Calculated properties

Crystal, Symmetry, Case, Theory, Remark, Result
hydroxylated monoclinic HfO2(-111) with terminal and bridging OH densities of 2.3 and 2.3 nm⁻² respectively, -, "band of the bend of OH bonded to two Hf (the 4th highest in wavenumber of 7 such; one mode per cell) at the reacting site before the step O-H* + O-Hf(OH)3* → (O)2Hf(OH)2* + H2O (earlier: HfCl4 binds at O-H and loses Cl as HCl, then H2O replaces the grafted group's Cl with OH, releasing HCl (three times)), cell covering 1.3 square nanometres", r²SCAN+rVV10, such values missed their lab check in r2SCAN+rVV10, vibrational frequency in the harmonic approximation 751 1/cm
"SiO2 (amorphous, surface OH: 4.1 nm⁻²)", -, "band of the bend of OH bonded to Si (the highest in wavenumber of 3 such; one mode per cell) at the reacting site before the step O-H* + SiMe3(NEt2) → O-SiMe2(NEt2)* + CH4, cell covering 1.5 square nanometres", rev-vdW-DF2, "such values missed their lab check in r2SCAN+rVV10; one small patch, and a learned potential made the glass", vibrational frequency in the harmonic approximation 1143 1/cm
(NH2 + H)/Si(100)-(2×1) with one pair on every dimer and all pairs oriented alike along the row, -, "band of the wag of NH2 bonded to Si (4 modes per cell) at the reacting site before the step N-H* + HfCl4 → N-HfCl3* + HCl, cell covering 1.2 square nanometres", rev-vdW-DF2, -, harmonic freq. (intensity-weighted avg.) 523 1/cm
cubic yttrium sesquioxide, -, "(Ca_Y–Si_Y) defect complex, charge +1, C1 symmetry, local vibrational mode: the 3rd highest of 4, mainly a stretch of O-Si", HSE06 at r²SCAN's lattice, "its lab check passed, but had no case like this", vibrational frequency in the harmonic approximation 770 1/cm
β-Si3N4(0001) with 6.0 NH2/nm² and 6.0 NH/nm², -, "band of the symmetric C-H stretch of CH2 bonded to C and N (mixed with the symmetric C-H stretch of CH3 bonded to N; one mode per cell) at the reacting site before the step N-Hf(NH2)(NEtMe)2* + NH3 → N-Hf(NH2)2(NEtMe)* + HNEtMe (earlier: Hf(NEtMe)4 binds at N-H and loses NEtMe as HNEtMe, then NH3 replaces the grafted group's NEtMe with NH2, releasing HNEtMe), cell covering 1.5 square nanometres", r²SCAN+rVV10, such values missed their lab check in r2SCAN+rVV10, vibrational frequency in the harmonic approximation 2893 1/cm; anharmonic vibrational frequency in the Morse approximation 2755 1/cm
bixbyite diindium trioxide, "Ia-3, No. 206", "(Mo_In–O_i) defect complex, charge 0, C1 symmetry, local vibrational mode: the 3rd highest of 6, mostly of atoms other than the defect's O", RPBE at r²SCAN's lattice, "its lab check passed, but had no case like this", vibrational frequency in the harmonic approximation 671 1/cm
"InGaZnO4 (amorphous, surface OH: 6.9 nm⁻²)", -, "band of the Si-H stretch of SiH3 bonded to O (the 3rd highest in wavenumber of 3 such; one mode per cell) at the reacting site after the step O-H* + SiH3(NiPr2) → O-SiH3* + HNiPr2, cell covering 1.2 square nanometres", PBEsol, "such values missed their lab check in r2SCAN+rVV10; one small patch, and a learned potential made the glass; the product may have lower forms", vibrational frequency in the harmonic approximation 2039 1/cm
wurtzite zinc monoxide, "P63mc, No. 186", "(Cu_Zn–Li_i) defect complex, charge 0, Cs symmetry, local vibrational mode: the highest of 7, mostly of atoms other than the defect's Li", RPBE at r²SCAN's lattice, "its lab check passed, but had no case like this", vibrational frequency in the harmonic approximation 651 1/cm
bare Mo(110), -, "band of the antisymmetric deformation of CH3 bonded to N (the lower in wavenumber of 2 such; 2 modes per cell) at the reacting site before the step NMe2* + H* → HNMe2 (earlier: HNMe2 dissociates at a bond to H), 1.1 nm² cell", rev-vdW-DF2, such values missed their lab check in r2SCAN+rVV10, harmonic freq. (intensity-weighted avg.) 1339 1/cm
"fluorinated hexagonal La2O3(0001), with 15.0 F per nm²", -, "band of the La-F stretch of F bonded to three La (mixed with the symmetric La-F stretch of F bonded to two La; antisymmetric La-F stretch of F bonded to three La; one mode per cell), cell covering 1.2 square nanometres", r²SCAN+rVV10, "such values missed their lab check in r2SCAN+rVV10; one of several forms of this termination; less sure, as it couples to atoms that were held", vibrational frequency in the harmonic approximation 358 1/cm
"hydroxylated α-Al2O3(0001), with 15.3 bridging OH per nm²", -, "band of the symmetric C-H stretch of CH3 bonded to C (mixed with the antisymmetric C-H stretch of CH2 bonded to two C; one mode per cell) at the reacting site after the step O-H* + Ru(EtCp)2 → O-Ru(EtCp)* + EtCpH, 1.4 nm² cell", r²SCAN+rVV10, such values missed their lab check in r2SCAN+rVV10; the product may have lower forms, vibrational frequency in the harmonic approximation 3006 1/cm; anharmonic vibrational frequency in the Morse approximation 2875 1/cm
monoclinic zirconium(IV) oxide, -, "(Nb_Zr–H_i) defect complex, charge +1, C1 symmetry, local vibrational mode: the 2nd highest of 2, a bend or wag of H across its bond to O", HSE06 at r²SCAN's lattice, -, vibrational frequency in the harmonic approximation 980 1/cm
2H-WSe2, P63/mmc, "N on Se's site, 2H polytype, at the measured lattice, charge 0, C3v symmetry, local vibrational mode: the highest of 3", RPBE, -, vibrational frequency in the harmonic approximation 570 1/cm
bare Ir(111), -, "band of the umbrella of CH3 bonded to Ir (one mode per cell) at the reacting site after the step Pt(MeCp)Me3 → Pt(MeCp)Me2* + Me*, 1.0 nm² cell", PBEsol, "such values missed their lab check in r2SCAN+rVV10; other bonds also changed, which the equation doesn't show; the product may have lower forms", vibrational frequency in the harmonic approximation 1138 1/cm
Al(111) with no preadsorbed species, -, "band of the skeletal bend at C bonded to Mo and O (mixed with the skeletal bend at Mo bonded to three Al and five C; the highest in wavenumber of 4 such; 3 modes per cell) at the reacting site after the step Mo(CO)6 → Mo(CO)5* + CO*, cell covering 1.1 square nanometres", r²SCAN+rVV10, such values missed their lab check in r2SCAN+rVV10; the product may have lower forms, harmonic freq. (intensity-weighted avg.) 602 1/cm
zinc-blende gallium monophosphide, "F-43m, No. 216", "(Mg_Ga–O_P) defect complex, charge 0, C3v symmetry, local vibrational mode: the highest of 2, shared by the defect's Mg and O", r²SCAN, the cell may be too small; may lie within the host's longitudinal optical band, vibrational frequency in the harmonic approximation 409 1/cm; harmonic wavenumber for a supercell of 64 lattice sites with single-k-point sampling 410 1/cm; ω_harm (²⁶Mg substituted for ²⁴Mg at the defect Mg) 407 1/cm
bare Ru(0001), -, "band of the C-C stretch of CH bonded to two C, Pt and Ru (mixed with the bend of CH bonded to two C, Pt and Ru; C-C stretch of C bonded to three C and Pt; the higher in wavenumber of 2 such; one mode per cell) at the reacting site after the step Pt(MeCp)Me3 → C9H15Pt* + H* (Pt(MeCp)Me3 dissociates at a C-H bond of the ring's methyl), 1.0 nm² cell", rev-vdW-DF2, such values missed their lab check in r2SCAN+rVV10; the product may have lower forms, vibrational frequency in the harmonic approximation 1246 1/cm
3C-carborundum, "F-43m, No. 216", "(B_Si–C_Si) defect complex, 3C polytype, charge 0, Cs symmetry, local vibrational mode: the 3rd highest of 6, mostly of atoms other than the defect's C and B, in a phonon gap", HSE06 at r²SCAN's lattice, "its lab check passed, but had no case like this", vibrational frequency in the harmonic approximation 714 1/cm
calcium difluoride, "Fm-3m, No. 225", "(Y_Ca–H_i) defect complex, charge 0, C4v symmetry, local vibrational mode: the 3rd highest of 3, mostly of atoms other than the defect's H", PBEsol at r²SCAN's lattice, may lie within the host's longitudinal optical band, vibrational frequency in the harmonic approximation 438 1/cm
zinc-blende gallium monoarsenide, "F-43m, No. 216", "(Ga_As–N_As) defect complex, charge -2, Cs symmetry, local vibrational mode: the highest of 3", HSE06 at r²SCAN's lattice, -, harmonic wavenumber for a supercell of 64 lattice sites with single-k-point sampling 493 1/cm
zinc-blende Si0.5Ge0.5, "F-43m, No. 216", "(F_i–O_i) defect complex, an ordered alloy, charge +1, Cs symmetry, local vibrational mode: the 2nd highest of 5, mainly a stretch of Si-F", PBEsol at r²SCAN's lattice, -, harmonic wavenumber for a supercell of 64 lattice sites with single-k-point sampling 649 1/cm
clean InAs(110) slab, -, "band of the torsion of CH3 bonded to N (mixed with the In-N stretch of N bonded to two C and In; skeletal bend at N bonded to two C and In; one mode per cell) at the reacting site after the step SiMe3(NMe2) → SiMe3* + NMe2*, cell covering 1.6 square nanometres", r²SCAN+rVV10, the product may have lower forms, vibrational frequency in the harmonic approximation 308 1/cm; harmonic frequency with H replaced by D 271 1/cm
2H-WS2, P63/mmc, "C on S's site next to Mo on W's site, 2H polytype, at the measured lattice, charge 0, Cs symmetry, local vibrational mode: the 3rd highest of 5, mainly a stretch of Mo-C", HSE06, -, vibrational frequency in the harmonic approximation 635 1/cm
hexagonal gallium mononitride, -, "(Al_Ga–N_i) defect complex, charge +2, C1 symmetry, local vibrational mode: the 4th highest of 8, in a phonon gap", r²SCAN, "its lab check passed, but had no case like this", vibrational frequency in the harmonic approximation 520 1/cm; harmonic LVM frequency (defect nitrogen as ¹⁵N instead of ¹⁴N) 519 1/cm; harmonic frequency with ¹⁵N substituted for a nearby ¹⁴N atom 515 1/cm
zinc-blende indium monophosphide, -, "O_i defect, charge 0, C1 but nearly Cs symmetry, local vibrational mode: the highest of 5 found about its light atoms, mainly a stretch of P-O", RPBE at r²SCAN's lattice, "the defect has a further local mode, which wasn't calculated", harmonic wavenumber for a supercell of 64 lattice sites with single-k-point sampling 915 1/cm
zircon-type hafnium(IV) silicate, -, "(P_Si–V_Si) defect complex, charge 0, C1 symmetry, local vibrational mode: the highest of 2, mainly a stretch of O-O", RPBE at r²SCAN's lattice, "its lab check passed, but had no case like this; may lie within the host's longitudinal optical band", vibrational frequency in the harmonic approximation 1134 1/cm
pristine Ge(100) in the p(2×2) asymmetric-dimer structure, -, "band of the symmetric C-H stretch of CH2 bonded to C and N (the higher in wavenumber of 2 such; 2 modes per cell) at the reacting site after the step Hf(NEtMe)4 → Hf(NEtMe)3* + NEtMe*, cell covering 1.3 square nanometres", r²SCAN+rVV10, the product may have lower forms, harmonic freq. (intensity-weighted avg.) 2971 1/cm; anharmonic vibrational frequency in the Morse approximation 2836 1/cm; harmonic frequency with H replaced by D 2160 1/cm
bare Rh(111), -, "band of the C-H stretch of CH3 bonded to two Rh (the lower in wavenumber of 2 such; one mode per cell) at the reacting site after the step OMe* → O* + CH3* (earlier: OMe is adsorbed alone), 1.0 nm² cell", rev-vdW-DF2, such values missed their lab check in r2SCAN+rVV10; the product may have lower forms, vibrational frequency in the harmonic approximation 2446 1/cm
AlN(0001) with three OH and one H2O per four surface Al atoms (one adsorbate on each), -, "band of the Al-O stretch of OH2 bonded to Al (mixed with the motion of the slab's own bonds; 3 modes per cell), cell covering 1.0 square nanometres", rev-vdW-DF2, the slab has an unscreened polarization field, harmonic freq. (intensity-weighted avg.) 591 1/cm
HfZrO4, Pc, "N on O's site next to Si on Hf's site, polar orthorhombic phase, Hf and Zr in alternate (001) planes, charge +3, at a 3-fold site of O, C1 symmetry, local vibrational mode: the highest of 2", RPBE at r²SCAN's lattice, "its lab check passed, but had no case like this", vibrational frequency in the harmonic approximation 929 1/cm
W(110) with no preadsorbed species, -, "band of the bend of CH bonded to two C and two W (mixed with the bend of CH bonded to two C and W; the highest in wavenumber of 5 such; 2 modes per cell) at the reacting site after the step RuCp2 → Ru(C5H5)* + C5H5*, cell covering 1.1 square nanometres", rev-vdW-DF2, such values missed their lab check in r2SCAN+rVV10; the product may have lower forms, harmonic freq. (intensity-weighted avg.) 1267 1/cm